Calculated properties

r2SCAN+rVV10 shifted to the HSE06 gap predicts that Sr2OIF [Cmme] has a direct-transition absorption onset at α = 1 × 10⁴ cm⁻¹ of 4.42 eV, a calculated offset of the absorption onset above the band gap of 0.16 eV, a direct-transition absorption onset at α = 10 × 10⁴ cm⁻¹ of 5.70 eV, an α_dir(589 nm) of 0.00 per μm and a maximum theoretical PV efficiency for a 0.5-micrometer-thick absorber (direct absorption only) of 0.0 %.